First-principles data

argutite (germania), Zn(Ge) defect, net magnetization 2 μB (q = 0), 1 μB (q = -1), metastable geometry for q = 0; HISS (remark: this method missed its lab check); transition level above valence band (0/-1): 1.50 eV; transition level below conduction band (0/-1): 3.54 eV
baddeleyite (zirconium dioxide), W(Zr) defect, charge 0, spin 1, about C1 symmetry, nucleus: Zr with 7 O at 2.05 to 2.28 Å, 3.44 Å from the atom with the most spin; DFT-HSE06 (remark: hardly checked against measurements for such a metal; the isotropic part lacks core polarization); axial ⁹¹Zr hyperfine coupling b (A∥ = a + 2b): -0.37 MHz
HfO2/SiO2 bilayer on (001) silicon, O atom (bonded to 2 Si at 1.61 to 1.65 Å with an angle of 148°; 2.2 Å from the defect's centre; 1.1 Å into the amorphous SiO2 from the Si/SiO2 interface at the channel's upper face) at an O vacancy (charge 0; 0.1 Å into the amorphous SiO2 from the Si/SiO2 interface at the channel's upper face) in a stack; r2SCAN ΔSCF on HSE06 geometries (remark: atoms' shifts narrowly missed their lab check; one small model of the interface); core-level O 1s binding-energy shift (relative to the same atom without the defect): -0.08 eV
amorphous In-Ga oxide (In:Ga = 1:5), Ga atom (bonded to 4 O; 3.48 Å from the defect) at an O vacancy holding one H (charge -1; as H on metal; the missing O was bonded to 1 In and 2 Ga; nearest metals In at 1.9 Å, Ga at 2.0 Å, Ga at 2.8 Å, Ga at 3.5 Å and Ga at 3.6 Å); DFT-r2SCAN (remark: not checked against measurements; a learned potential made the glass; it may ionize in a larger cell; metals trap two of the electrons, and in HSE06 such forms are almost never as stable as charge +1; without the cell's charged background, about 0.2 eV higher per unit of positive charge; with the core hole its sign may differ); initial-state Ga 1s binding-energy shift (relative to its element's mean in the defect-free film): -0.24 eV; initial-state Ga 1s binding-energy shift (relative to the same atom without the defect): -0.38 eV
Ni (space group Fm-3m), free-standing 0.73 nm thick (110) film, 6 atomic layers; DFT-PBEsol; density of states at the Fermi level: 1.76 states/(eV atom)
a-InGaZnO (In:Ga:Zn = 2:3:1), O atom (bonded to 2 In and 1 Ga; 2.93 Å from the defect) at an O vacancy (charge +2; the missing O was bonded to 1 In and 2 Ga; nearest metals Ga at 1.9 Å, Ga at 2.3 Å, In at 2.5 Å, In at 3.0 Å and Ga at 3.2 Å); DFT-r2SCAN (remark: not checked against measurements; a learned potential made the glass; without the cell's charged background, about 0.2 eV higher per unit of positive charge; with the core hole its sign may differ); initial-state O 1s binding-energy shift (relative to its element's mean in the defect-free film): 0.05 eV; initial-state O 1s binding-energy shift (relative to the same atom without the defect): 0.18 eV
a-InGaZnO (In:Ga:Zn = 4:1:1), O atom (bonded to 3 In and 1 Zn; 2.70 Å from the defect) at two interstitial H from a split H2 (charge 0; as one H on metal and a hydroxyl; the metals nearest to either H are In at 1.8 Å, In at 2.6 Å, In at 2.6 Å, In at 2.6 Å and In at 2.7 Å); DFT-r2SCAN (remark: not checked against measurements; a learned potential made the glass; with the core hole its sign may differ); initial-state O 1s binding-energy shift (relative to its element's mean in the defect-free film): -0.23 eV; initial-state O 1s binding-energy shift (relative to the same atom without the defect): -0.33 eV
a-InGaZnO (In:Ga:Zn = 1:4:1), Zn atom (bonded to 5 O; 3.24 Å from the defect) at interstitial H (charge -1; as a hydroxyl; nearest metals Ga at 2.4 Å, Zn at 2.5 Å, Ga at 2.8 Å, In at 2.8 Å and Zn at 3.0 Å); DFT-r2SCAN (remark: such values missed their lab check; a learned potential made the glass; metals trap two of the electrons, and in HSE06 such forms are almost never as stable as charge +1); quadrupole coupling C_Q of ⁶⁷Zn: 27.8 MHz; field-gradient asymmetry η: 0.27